1. rupture of the Ta–N bond of TaO(OH)₂-NHTaO(OH)₂ (a molecular model of the oxidised surface of tantalum nitride) by the HF₂⁻ anion in water, 3 added explicit waters, c(etchant) = 1 mol/L, via initial addition of the new group to the metal: ωB97M-V/SMD//B3LYP-D4 (remark: this method missed its lab check; the metal has fewer neighbors than in many solids, so may react far more easily than its film; the metal may hold too few waters; ωB97M-V's barriers on metals are below measured ones; forms with a further bridge, which can be much lower, were left out) in vacuo electronic energy contribution to the free energy of activation at 25 °C 71.9 kJ mol⁻¹, ΔΔG‡_solv (continuum model, 25 °C) 7.4 kJ mol⁻¹, zero-point vibrational energy (ZPVE) contribution to the Gibbs energy of activation at 25 °C -20.6 kJ mol⁻¹, thermal enthalpy term in the activation free energy at 25 °C 2.9 kJ mol⁻¹, entropic contribution (−TΔS‡) to the Gibbs free energy of activation at 25 °C -8.2 kJ mol⁻¹
2. bulk Si (Fd-3m) containing Te_Si defects at a site fraction of 0.781% (3.9×10²⁰ cm⁻³), regularly spaced neutral dopants, constrained to the pristine r2SCAN cell, no SO coupling: r2SCAN meta-GGA (remark: the same calculation in HSE06 missed its lab check) theoretical ΔE_g (undoped host, same electron density, jellium background) -0.008 eV, m*_opt (undoped host + jellium, same electron concentration) 0.361 m_0, unscreened plasma frequency of the undoped host with the same number of electrons in a jellium background 1.72 eV
3. non-crystalline InGaZnO₄ formed by cooling at 270 kelvin per picosecond, Ga atom (bonded to 4 O at 1.80 to 1.91 Å) (the lower in coupling of 2 such), defect-free, melt-quenched sample 7: HSE06 on r2SCAN geometries (remark: such values missed their lab check; a learned potential made the glass) quadrupole interaction constant C_Q of the ⁷¹Ga nucleus 22.9 MHz
4. Ru(0001) with one hcp-bound O atom per four top-layer Ru atoms (2×2 periodicity), C atom (in C7H5O2Ru; bonded to O and Ru, and to 3 Ru of the surface; one of 2 alike) of reacted RuCpEt(CO)2 (split into C7H5O2Ru (on Ru) and C2H5 (on Ru)), surface coverage 0.99 nm⁻²: r2SCAN ΔSCF on r2SCAN+rVV10 geometries (remark: not checked against measurements; other products may be lower) core-level C 1s binding-energy shift (relative to C bonded to O and Ru in gaseous RuCpEt(CO)2, after adding the adsorbate-free surface's work function) -1.92 eV, initial-state part of the C 1s shift (relative to C bonded to O and Ru in gaseous RuCpEt(CO)2, after adding the adsorbate-free surface's work function) 1.17 eV, final-state (screening) part of the C 1s shift (relative to C bonded to O and Ru in gaseous RuCpEt(CO)2, after adding the adsorbate-free surface's work function) -3.09 eV
5. e + CoOCl₂ → O + CoCl₂+ + 2e (dissociative ionization, gas phase): CCSD(T)//ωB97X-D3(BJ) (remark: not checked against measurements; some of this molecule's thresholds have a large triples correction) thermodynamic threshold energy at 0 K 12.62 eV
6. CN adsorbed on Si-terminated TaSi2(10-12): rev-vdW-DF2 (remark: the surface itself rearranges) Bader net charge Q_ads -1.36 e, work function change upon adsorption at one adsorbate per 1.53 nm² -0.01 eV, highest harmonic vibrational frequency of the adsorbate 1583 cm⁻¹
7. TiN (Fm-3m), free-standing 0.98 nm diameter [110] nanowire, 24 atoms per repeat, as Ti12N12: PBEsol on rescaled r2SCAN geometries (remark: not checked against measurements) energy ΔE above the bulk crystalline phase (T = 0 K) 0.712 eV atom⁻¹, surface excess energy based on nominal area at 0 K 3.00 J m⁻²
8. single gas-phase pair of neutral Ca and Cu atoms, CM-frame energies, classical scattering off the repulsive wall of the lowest electronic state found: scalar-relativistic PBE0 (remark: not checked against measurements) diffusion cross section at 100 eV 3.20 Å², diffusion cross section at 300 eV 1.90 Å², diffusion cross section at 1000 eV 1.01 Å², diffusion cross section at 3000 eV 0.506 Å²